{"compound": "Sc5Zr4Ag intermetallic", "space_group": "P4/mmm", "method": "DFT-r2SCAN", "magnetisation μ0M [T]": 0.006, "Fermi-level spin polarization [%]": 12}
{"compound": "CrNi14Rh intermetallic", "space_group": "Amm2", "method": "DFT-r2SCAN", "magnetisation μ0M [T]": 0.87, "Fermi-level spin polarization [%]": -55}
{"compound": "cadmium manganese chromium sulfide (CdMnCrS4)", "space_group": "Imma", "method": "DFT-r2SCAN", "magnetisation μ0M [T]": 0.59, "Fermi-level spin polarization [%]": 100}
{"compound": "Sc2PtAl3 intermetallic", "space_group": "P63/mmc", "method": "DFT-r2SCAN", "magnetisation μ0M [T]": 0.12, "Fermi-level spin polarization [%]": 60}
{"compound": "La2CuGa intermetallic", "space_group": "P4/mmm", "method": "DFT-r2SCAN", "magnetisation μ0M [T]": 0.022, "Fermi-level spin polarization [%]": 3}
{"compound": "Eu2PdZn intermetallic", "space_group": "Pmc21", "method": "DFT-r2SCAN", "magnetisation μ0M [T]": 1.62, "Fermi-level spin polarization [%]": 23}
{"compound": "CrRh5Pt2 intermetallic", "space_group": "I4/mmm", "method": "DFT-r2SCAN", "magnetisation μ0M [T]": 0.054, "Fermi-level spin polarization [%]": 31}
{"compound": "Y2Fe15Co2 intermetallic", "space_group": "R-3m", "method": "DFT-r2SCAN", "magnetisation μ0M [T]": 1.88, "Fermi-level spin polarization [%]": -45}